DFT (PBEsol) predicts that LaPd2Sn2 (space group C2/m) (remark: without LO-TO splitting) has a top optical phonon of 203 cm⁻¹.